With PBE+D3(BJ), we obtain for rhombohedral NbScPS2 [R3m] a density of states within about 0.2 eV of the Fermi level of 0.452 states/eV per atom.
With PBEsol, we obtain for monoclinic Cd4ZrCaSb4 [P2/m] (biaxial ε∥ = -0.5%, (001) plane) (remark: doubtful) a density of states within about 0.2 eV of the Fermi level of 0.360 states/eV per atom.
Calculations on cubic Laves phase BiAu2 (external pressure of 1.5 GPa) with LDA yield a density of states within about 0.2 eV of the Fermi level of 0.225 states/eV per atom.
With PBE, we obtain for orthorhombic ordered Cd0.5Zn0.5S0.5Se0.5 [Amm2] a density of states within about 0.2 eV of the Fermi level of 0.202 states/eV per atom and a mean Fermi velocity of 3.793 10⁵ m/s.